Pd6YCa (P-6m2, No. 187), neutral Ca antisite on the Y site (Ca_Y), vs. pure elements, 48 atoms/cell by HSE06 (remark: doubtful: it includes the strain energy of another functional's geometry) -> energy of formation 1.67 eV
Pt3ZrSe5Te3 (P3m1, No. 156), S on the Se site (S_Se) (site 5 of 5), 1 in every 15 substituted by HSE06 (remark: doubtful: it includes the strain energy of another functional's geometry) -> substitution energy E_sub -0.25 eV
GaIr3Sc2 (10-10) surface (P-3m1, No. 164), 7.6 Å thick by r2SCAN+SOC -> DOS within ~0.2 eV of EF 0.552 states/eV per atom
NiCo3Ti2 (R-3m, No. 166) by SOGGA -> DOS within ~0.4 eV of EF 1.412 states/eV per atom